Simulation summary

[r2SCAN meta-GGA] YCo4Ge2 (space group P42/mnm): net magnetic moment = 0.87 μB per atom
[r2SCAN meta-GGA] ThCr2Si2-type Co2NpSi2: formation energy = -0.60 eV per atom